Simulation summary

GGA-PBEsol run on rhombohedral ordered Sc0.4In0.2Al0.4N (R-3m, #166) finished: directional harmonic mean hole mass ⟨1/m_h*⟩⁻¹ = 0.613 m_0, Hill shear modulus = 148.6 GPa, E_VRH = 364.1 GPa, C11 = 434.1 GPa, C12 = 128.3 GPa
GGA-PBEsol run on rhombohedral AgAu3O2 (R-3m, #166) finished: directional harmonic mean hole mass ⟨1/m_h*⟩⁻¹ = 0.294 m_0